intermetallic ScTi<sub>2</sub>Al<sub>3</sub> (Cmmm) / DFT (PBEsol) / average vacancy-set energy: 1.65 eV
potassium bismuth chloride K<sub>3</sub>BiCl<sub>6</sub> (P2<sub>1</sub>/c), spin-unpolarized / HSEsol / calculated E<sub>g</sub>: 4.9 eV
intermetallic ZrFeCo(103) slab (Imma) / r2SCAN meta-GGA / workfunction: 4.0 eV
(NH4)2ThW6(HS3)2(S2)4S2Cl12 (P-1) / HSE06+D3 / volume: 19 Å3/atom
gallium antimonate (P2<sub>1</sub>2<sub>1</sub>2) / r²SCAN+rVV10 / energy separation to the next conduction band at the CBM: 4.25 eV / minimum energy spacing between the highest and second-highest valence bands near the band edge: 0.00 eV / minimum eigenvalue of the hole effective-mass tensor: 4.36 m0 / maximum eigenvalue of the hole effective-mass tensor: 10.97 m0 / magnitude of the exchange splitting of the valence band edge: 0.00 eV / splitting between the top two valence bands at the VBM: 0.09 eV
silver zinc aluminum telluride AgZnAlTe<sub>3</sub> (C222<sub>1</sub>) / derived from a search for surface states (r²SCAN+rVV10) (remark: may differ on a face or cut of like energy) / surface-to-bulk band gap ratio (semilocal DFT): 100 %
sodium calcium cobalt oxide NaCa<sub>3</sub>CoO<sub>6</sub> (R-3c) / r2SCAN meta-GGA / volume: 12 Å3/atom
Pt8Cu (I4/mmm) / r2SCAN meta-GGA / mass per unit volume: 20.09 g/cc / E<sub>compound</sub> − E<sub>competing</sub> phases: 15 meV/atom / cohesive energy: 5.54 eV atom⁻¹ / density of states at the Fermi level: 1.07 per eV per atom
niobium indium gallium antimonide NbInGa<sub>6</sub>Sb<sub>8</sub> (F-43m) / r²SCAN+rVV10 / maximum atomic magnetic moment μ<sub>max</sub>: 1.24 μ_B / saturation magnetization: 0.00 T / energy by which FM order is favored over the best competing order: -28 meV per magnetic atom
silver fluoride (Cmcm) / HSE06 hybrid DFT / calculated min. direct gap: 2.14 eV; vs observed: AgF (Fm-3m): smallest direct gap 4.63 eV (single crystal, direct transition at zone centre)
Zr2Si3 (Pmma), (111) surface / r2SCAN meta-GGA / workfunction: 4.2 eV
Ba3In2P4 (C2/c) / HSEsol / volume: 29 Å3/atom
RbGa<sub>2</sub>Al<sub>5</sub>O<sub>2</sub>N<sub>6</sub> (Cmc2<sub>1</sub>) / r²SCAN+rVV10 / G: 85 GPa
nickel gallium germanide NiGaGe (R-3m), (0001)-oriented surface, spin-unpolarized / r2SCAN meta-GGA / specific surface energy: 0.9 J m-2
bismuth monoselenide (R-3m) / r²SCAN+D4 / net spin moment: 0.0 Bohr magnetons per atom
nickel ruthenium aluminum telluride Ni<sub>2</sub>RuAl<sub>2</sub>Te (P4/nmm) / r2SCAN meta-GGA / volume: 16 Å3/atom